Calculated properties

- wurtzite AlN with Be on 8.33% of the cation sites and O on 8.33% of the anion sites, stress-free, one quasi-random Al44Be4N44O4 cell, uniform polarization reversal through the layered hexagonal structure: r²SCAN+rVV10 (remark: this method missed its lab check; real films switch at far lower fields) Ec (intrinsic, max. path slope, forward) 30.6 MV/cm, intrinsic coercive field from the maximum slope of the switching path, backward 30.2 MV/cm